DFT results

MIM structure with a monoclinic HfO2(001) dielectric and TiN(111) electrodes, Ti atom (bonded to 6 N at 2.09 to 2.19 Å; 2.3 Å into the electrode from the electrode's outer plane) in a stack
functional: r2SCAN ΔSCF
remark: atoms' shifts narrowly missed their lab check; one small model of the interface
Ti 2p3/2 core-electron binding energy (CEBE) from the Fermi level, with one-line calibration to experiment: 455.19 eV
XPS binding-energy shift of Ti 2p referenced to the average line in the electrode's interior: -0.01 eV

(111) face of TiN with NH filling all positions of the missing next nitrogen layer, surface Ti atom (bonded to 6 N; 3.5 Å below the surface's top heavy atom; one of 12 alike)
functional: r2SCAN ΔSCF on r2SCAN+rVV10 geometries
remark: its lab check passed, but had no case like this; an idealized termination; its calibration, in a metal, may not carry over
Ti 2p3/2 core-level binding energy (CLBE, Fermi-level reference, aligned to one measured peak): 454.71 eV

bare, unpassivated (001) surface of the C54 polymorph of TiSi2, surface Ti atom (bonded to H and 8 Si, and to Si of the adsorbate; level with the adsorbate-free surface's top heavy atom) beside reacted SiH2Cl2 (split into SiH2 (on Si and Ti) and 2 × Cl (on Ti)), 0.64 nm⁻² coverage
functional: PBEsol ΔSCF on r2SCAN+rVV10 geometries
remark: its lab check passed, but had no case like this; the thin slab distorts; the surface is metastable, as it has a lower form; its calibration, in a metal, may not carry over; other products may be lower
Ti 2p3/2 core-level binding energy (CLBE, Fermi-level reference, aligned to one measured peak): 453.79 eV

TiN(001)/monoclinic ZrO2(010)/TiN(001) capacitor with excess oxygen (5.5 atoms/nm²), Ti atom (bonded to 2 O at 1.81 to 2.21 Å and 4 N at 2.06 to 2.22 Å; 2.2 Å from the defect's centre; in the electrode's outer plane) at an N vacancy (in the electrode's outer plane) in a stack
functional: LAK ΔSCF on r2SCAN geometries
remark: atoms' shifts narrowly missed their lab check; one small model of the interface; includes a wider rearrangement of the stack; atoms move off their sites
Ti 2p3/2 core-electron binding energy (CEBE) from the Fermi level, with one-line calibration to experiment: 455.84 eV
E_B(Ti 2p) − mean E_B(Ti 2p, defect-free electrode interior): 0.92 eV

fluorinated anatase TiO2(001), with 4.7 terminal F per nm²
functional: HSE06 ΔSCF on r2SCAN+rVV10 geometries
remark: its lab check passed, but had no case like this; the real surface's full reconstruction is left out; its calibration, in a metal, may not carry over
BE(Ti 2p3/2) relative to E_vac for interior atoms ~5 Å beneath the surface (single-line experimental calibration): 464.73 eV

β-Si3N4 (0001) facet functionalized with NH2 at 6.0/nm² and NH at 6.0/nm², Ti atom (in C6H23HfN6Ti; bonded to 5 N) of the adsorbed product of the step Hf-N-H* + Ti(NMe2)4 → Hf-N-Ti(NMe2)3* + HNMe2 (earlier: HfCl4 binds at N-H and loses Cl as HCl, then NH3 replaces the grafted group's Cl with NH2, releasing HCl (three times)), 0.67 nm⁻² coverage
functional: r2SCAN ΔSCF on r2SCAN+rVV10 geometries
remark: its lab check passed, but had no case like this; its calibration, in a metal, may not carry over; the product may have lower forms; less sure for a transition metal in a compound
Ti 2p3/2 XPS peak position on a binding-energy scale zeroed at the adsorbate-free surface's vacuum level and calibrated with one measured line: 459.06 eV

uncovered (111) face of iridium, Ti atom (bonded to 4 N, and to Ir of the surface) of intact adsorbed Ti(NMe2)4, 0.98 nm⁻² coverage
functional: PBEsol ΔSCF on r2SCAN+rVV10 geometries
remark: its lab check passed, but had no case like this; its calibration, in a metal, may not carry over; less sure for a transition metal in a compound
Ti 2p3/2 core-level binding energy (CLBE, Fermi-level reference, aligned to one measured peak): 455.04 eV

amorphous SiO2 film with TiN(001) top and bottom electrodes and 1.7 × 10¹⁴ cm⁻² of extra oxygen, Ti atom (bonded to 6 N at 2.10 to 2.14 Å; 4.2 Å into the electrode from the electrode's outer plane) in a stack
functional: r2SCAN ΔSCF
remark: atoms' shifts narrowly missed their lab check; one small model of the interface
Ti 2p3/2 core-electron binding energy (CEBE) from the Fermi level, with one-line calibration to experiment: 455.09 eV
XPS binding-energy shift of Ti 2p referenced to the average line in the electrode's interior: -0.01 eV

hydroxylated α-Al2O3(0001) surface with 15.3 bridging OH groups per nm², Ti atom (bonded to 4 O, and to O of the surface) of intact adsorbed Ti(OiPr)4, 0.73 nm⁻² coverage
functional: HSE06 ΔSCF on r2SCAN+rVV10 geometries
remark: its lab check passed, but had no case like this; its calibration, in a metal, may not carry over; less sure, as electrons probably drifted into a level that the hole pulls down; less sure for a transition metal in a compound
Ti 2p3/2 XPS peak position on a binding-energy scale zeroed at the adsorbate-free surface's vacuum level and calibrated with one measured line: 462.24 eV

Mo(110) surface with a 1/2 ML (2×1) oxygen overlayer in threefold sites, Ti atom (in C6H18N3Ti; bonded to 3 N, and to 2 O of the surface) of the adsorbed product of the step Ti(NMe2)4 → Ti(NMe2)3* + NMe2*, 0.89 nm⁻² coverage
functional: r2SCAN ΔSCF on r2SCAN+rVV10 geometries
remark: its lab check passed, but had no case like this; its calibration, in a metal, may not carry over; the product may have lower forms; less sure for a transition metal in a compound
Ti 2p3/2 core-level binding energy (CLBE, Fermi-level reference, aligned to one measured peak): 455.38 eV

clean RuAl(110) surface, Ti atom (in Br3Ti; bonded to 3 Br, and to Ru and 2 Al of the surface) of reacted TiBr4 (split into Br3Ti (on Al and Ru) and Br (on Ru)), 1.00 nm⁻² coverage
functional: PBEsol ΔSCF on r2SCAN+rVV10 geometries
remark: its lab check passed, but had no case like this; its calibration, in a metal, may not carry over; other products may be lower; less sure for a transition metal in a compound
Ti 2p3/2 core-level binding energy (CLBE, Fermi-level reference, aligned to one measured peak): 454.48 eV

orthorhombic Hf0.5Zr0.5O2 capacitor with TiN(111) electrodes and an excess of 5.6 oxygen atoms per nm², mean line of the regular Ti atoms inside the electrode in a stack
functional: PBEsol ΔSCF on r2SCAN geometries
remark: one small model of the interface; the oxide has a head-to-head domain wall
Ti 2p3/2 core-electron binding energy (CEBE) from the Fermi level, with one-line calibration to experiment: 455.59 eV

(101) surface of α-cristobalite SiO2 with a single-silanol density of 4.9 nm⁻², Ti atom (in Cl3H2HfO3Ti; bonded to 2 O and 3 Cl) of the adsorbed product of the step Hf-O-H* + TiCl4 → Hf-O-TiCl3* + HCl (earlier: HfCl4 binds at O-H and loses Cl as HCl, then H2O replaces the grafted group's Cl with OH, releasing HCl (three times)), 0.61 nm⁻² coverage
functional: r2SCAN ΔSCF on r2SCAN+rVV10 geometries
remark: its lab check passed, but had no case like this; its calibration, in a metal, may not carry over; the product may have lower forms; less sure for a transition metal in a compound
Ti 2p3/2 XPS peak position on a binding-energy scale zeroed at the adsorbate-free surface's vacuum level and calibrated with one measured line: 463.92 eV

metal-insulator-metal stack (amorphous Ta2O5, TiN(001) electrodes), Ti atom (bonded to 5 N at 2.05 to 2.15 Å and 1 O at 2.21 Å; in the electrode's outer plane) in a stack
functional: LAK ΔSCF on r2SCAN geometries
remark: atoms' shifts narrowly missed their lab check; one small model of the interface
Ti 2p3/2 core-electron binding energy (CEBE) from the Fermi level, with one-line calibration to experiment: 455.25 eV
XPS binding-energy shift of Ti 2p referenced to the average line in the electrode's interior: 0.26 eV

Ru(0001), with a quarter layer of O in hcp hollows (2×2), Ti atom (bonded to 4 I, and to O and 2 Ru of the surface) of intact adsorbed TiI4, coverage 0.99 per nm²
functional: RPBE ΔSCF on r2SCAN+rVV10 geometries
remark: its lab check passed, but had no case like this; partly dissociated, with a bond stretched by over 18%; its calibration, in a metal, may not carry over; at best metastable, as a reacted form is lower; a bond of the surface opens; less sure for a transition metal in a compound
Ti 2p3/2 core-level binding energy (CLBE, Fermi-level reference, aligned to one measured peak): 454.84 eV

amorphous InGaZnO4 with 6.9 OH per nm², Ti atom (bonded to 4 N, and to O of the surface) of intact adsorbed Ti(NMe2)4, coverage 0.86 per nm²
functional: PBEsol ΔSCF on r2SCAN+rVV10 geometries
remark: its lab check passed, but had no case like this; one small patch, and a learned potential made the glass; the surface is metastable, as it has a lower form; its calibration, in a metal, may not carry over; less sure for a transition metal in a compound
Ti 2p3/2 XPS peak position on a binding-energy scale zeroed at the adsorbate-free surface's vacuum level and calibrated with one measured line: 460.37 eV

gaseous tetrakis(tert-butoxo)titanium (Ti(OtBu)4), Ti atom (bonded to 4 O), isolated molecule
functional: PBEsol ΔSCF on r2SCAN+rVV10 geometries
remark: its calibration, in a metal, may not carry over; less sure for a transition metal in a compound
titanium 2p3/2 ionisation energy referred to the vacuum level and calibrated against one measured line: 461.84 eV